formula  space group  case  functional  remark  result
LiMnBi  #129  -  LDA  not the ground state; doubtful: it includes the strain energy of another functional's geometry  formation energy 0.28 eV per atom
KGaPbS4  I-4  on the lattice of KGaSnS4  r2SCAN  -  hole mass (harmonic mean over directions) 1.455 m_e; shear modulus (Hill average) 9.31 GPa; Young's modulus (Hill average) 24.40 GPa; elastic constant C11 44.75 GPa; elastic constant C12 14.22 GPa
Nb$_6$C  #162  -  PBEsol  -  volume 16.4 Å³ per atom
CsRbAg$_2$SSe  #38  -  PET-MAD-S 1.6+D3(BJ) (machine-learned potential)  without LO-TO splitting  highest zone-center phonon frequency 332 cm⁻¹